Simulation summary

Calculations on an O atom (neighbours Ga at 1.81 Å (which has 4 O), Zn at 1.97 Å (5 O), In at 2.10 Å (5 O); 3.6 Å from the defect) at interstitial H (charge -1; as H on metal; nearest metals Ga at 1.6 Å, Zn at 1.7 Å, In at 2.9 Å, Zn at 3.0 Å and Zn at 3.5 Å) in amorphous InGaZnO4 with LAK on r2SCAN geometries (remark: such values missed their lab check; a learned potential made the glass; usually not the lowest form at this charge; includes a lasting rearrangement of the glass) yield a ¹⁷O quadrupole coupling C_Q (eQV_zz/h) of -3.36 MHz and a quadrupolar asymmetry of 0.78.